Calculated properties

At the DFT-LDA level, Zr4AuGe [P4/mcc, no. 124] shows an electronic density of states near the Fermi level (within about 0.4 eV) of 1.019 states/eV per atom.
According to GGA-PBEsol, mercury substituting for indium (site 1 of 3) in Sc2In3GaN6 [P3m1, no. 156] (site fraction 1/9) (remark: doubtful) has an energy of substitution of 3.04 eV.
At the GGA-PBEsol level, a neutral vacant strontium site (6-fold site) in Sr4NiO6 [R-3c, no. 167] (44-atom supercell) shows a calculated max. energy gap near EF of 1.044 eV and a calculated energy of the lowest unoccupied state relative to the highest occupied state of 0.000 eV.
At the rev-vdW-DF2 level, a neutral vacant palladium site (site 2 of 2) in PtPd4Se8 [R-3m, no. 166] (52-atom supercell) shows an electronic density of states near the Fermi level (within about 0.4 eV) of 0.458 states/eV per atom.
At the r²SCAN level, Mg2PdSn2 [I41/amd, no. 141] shows an electronic density of states near the Fermi level (within about 0.2 eV) of 0.200 states/eV per atom.
According to GGA-PBEsol, W3Mo4 [I4/mmm, no. 139] has an electronic density of states near the Fermi level (within about 0.4 eV) of 0.569 states/eV per atom.
According to r²SCAN, a (001) slab of Co3PdNi [Cmcm, no. 63] (6.0 Å thin film) has a work function φ of 4.80 eV.
At the vdW-DF-cx level, the (010) surface of Ba2CoN2 [C2/m] (8.4 Å film) shows a calculated band gap of 0.00 eV.
According to r2SCAN+rVV10, the (100) surface of Sr2NiO3Cl [P4/nmm] (7.6 Å film) has a conduction band minimum below the vacuum level of 4.85 eV.
At the HSE12s level, PtCu2 [P-3m1, no. 164] shows a calculated band gap of 0.00 eV.
At the HSE level, a neutral cadmium-on-tellurium antisite (site 7 of 7) in Cd6ZnTe7 [R3m, no. 160] (relative to the pure elements, supercell of 42 atoms) (remark: doubtful: it includes the strain energy of another functional's geometry) shows an E_f of 3.96 eV.
According to GGA-PBEsol, the (001) surface of CaIrGaAl [C2/m] (7.1 Å film) has a work function φ of 4.00 eV.